Simulation summary

Ti₁₁N₂₀ (space group No. 123) by DFT-r2SCAN → B0 168 GPa
Ba3In2Ge4 (space group P31m) by DFT-r2SCAN → B0 42 GPa
LiCuBe₇ (space group No. 109) by DFT-r2SCAN → B0 110 GPa
OsCu₅AgBe₃ (space group No. 99) by DFT (LDA) → B0 183 GPa
ScMoN₂ (space group No. 194) by DFT-PBEsol → B0 288 GPa
NaCl-type indium monophosphide by DFT-r2SCAN → B0 85 GPa; vs experiment: bulk modulus = 130 GPa (NaCl, high-pressure phase, extrapolated to zero pressure, ADXD)
LaTaO4 (space group P21/c) by DFT-r2SCAN → B0 146 GPa
HfNb₂C₃ (space group No. 164) by DFT-r2SCAN → B0 289 GPa
KNa2PO4 (space group Pna21) by DFT-PBEsol → B0 41 GPa
four-layer hexagonal barium ruthenium trioxide by DFT-r2SCAN → B0 110 GPa
MgNiO₂ (space group No. 131) by r2SCAN+U → B0 189 GPa
Nb₆IrSi (space group No. 53) by DFT-r2SCAN → B0 210 GPa